Calculated properties

formula  system  functional  remark  F 1s binding energy (referenced to the vacuum level of the adsorbate-free surface, calibrated to one measured line) [eV]
fluorinated monoclinic HfO2(-111), with 18.3 F per nm²  surface F atom (bonded to Hf; 0.5 Å below the adsorbate-free surface's top heavy atom) beside intact adsorbed H2S, coverage 0.76 per nm²  r²SCAN ΔSCF on r²SCAN+rVV10 geometries  its lab check passed, but had no case like this; the surface is metastable, as it has a lower form; a bond of the surface opens  691.15